Computed values

Task: estimate the r2SCAN+rVV10 result for a free-standing (110) film of 6 cation layers cut from rutile (P42/mnm) TiO2 (2×1 cell, bare, doped with 2 Sm for Ti and 1 O vacancy per 38 Å² cell, dopants in the second cation layer) (remark: not checked against measurements).
Answer: mean Sm ECoN 6.9, average Sm bond length 2.364 Å, average net Bader charge per Sm atom 2.15 e, Sm–Sm NN distance 4.10 Å, smallest separation between samarium and a vacant oxygen site 1.00 Å and mean Δ(bond vector) far from dopants 0.04 Å

Q: What does r2SCAN+rVV10 give for a free-standing (100) film of 6 cation layers cut from polar orthorhombic (Pca21) Hf0.5Zr0.5O2 (polar axis c, Hf and Zr in alternate planes, 1×2 cell, bare, doped with 2 Sm for Hf and 1 O vacancy per 51 Å² cell, dopants in the second cation layer at the face with the lower vacuum level before doping) (remark: not checked against measurements)?
A: The mean Sm ECoN is 5.9, the average Sm bond length is 2.300 Å, the average net Bader charge per Sm atom is 2.10 e, the Sm–Sm NN distance is 3.61 Å, the smallest separation between samarium and a vacant oxygen site is 1.99 Å and the mean Δ(bond vector) far from dopants is 0.02 Å.